Task: estimate the r2SCAN+rVV10 result for C12H14Cl2N2OS (#2).
Answer: average electron effective mass 15.00 m_0

Task: estimate the r2SCAN+rVV10 result for RbAgYCl6 (C2).
Answer: average electron effective mass 20.00 m_0